Task: estimate the r²SCAN result for orthorhombic Nb6MoCo5 (Immm).
Answer: crystallographic density D_x 8.754 g/cc, average nearest-neighbour interatomic distance 2.672 Å, lattice parameter a 4.400 Å, unit-cell parameter b 6.202 Å, unit-cell parameter c 13.18 Å and average Nb-site bond length (14 nearest neighbors) 2.869 Å

Task: estimate the GGA-PBEsol result for trigonal Fe2Pd7 (P-31m).
Answer: crystallographic density D_x 11.25 g/cc, average nearest-neighbour interatomic distance 2.641 Å, lattice parameter a 4.716 Å, unit-cell parameter c 6.563 Å and average Pd-site bond length (12 nearest neighbors) 2.717 Å